Computed values

MS0 run on MgZr4N5 in I4/m, neutral nitrogen monovacancy (V_N) (next to 2 Mg and 4 Zr), 30-atom cell, from the pure elements (remark: doubtful: it includes the strain energy of another functional's geometry) finished: defect formation enthalpy ΔHf = 3.73 eV
HSE12 run on BaHOCl in Pnma, (010) surface, 11.9 Å film finished: calculated direct band gap = 6.084 eV
HSE06 run on HgZn2Se3 in Cc, (0 1 0) surface, 18.5 Å film finished: calculated direct band gap = 1.738 eV
rMS-RPBEl run on Mg4ZnGa in P4/mmm (remark: doubtful: it includes the strain energy of another functional's geometry) finished: ΔHf = -0.07 eV atom⁻¹
SevenNet-l3i5 (machine-learned potential) run on Sr2Ni2Sn2N in C2/m finished: B0 = 53 GPa
MS0 run on Nb3Se4 in P63/m, (0001) surface, 6.9 Å film finished: mean density of states in a window of roughly ±0.2 eV centred on EF = 0.599 states/eV per atom
LDA run on CdHgZn3S5 in Pm (remark: doubtful: it includes the strain energy of another functional's geometry) finished: ΔHf = -0.70 eV atom⁻¹
r2SCAN run on ZnAlNO in Pca21 finished: median ħω of optical transitions = 9.493 eV
HSE06 run on K2VBr6 in Fm-3m finished: magnetic moment per atom = 0.11 μB/atom
LDA run on Ba5Ta4O15 in P-3m1, Re substituting for Ta (3-fold site), 1 in 4 (remark: doubtful: it includes the strain energy of another functional's geometry) finished: substitutional energy = 5.37 eV
PBEsol run on PtVMoSe6, neutral Se vacancy (next to 2 Mo and 1 V) in a sheet, 27-atom cell finished: E_vac − EF = 5.26 eV
PBEsol run on BaPt2P2 in I4/mmm finished: mean density of states in a window of roughly ±0.4 eV centred on EF = 0.467 states/eV per atom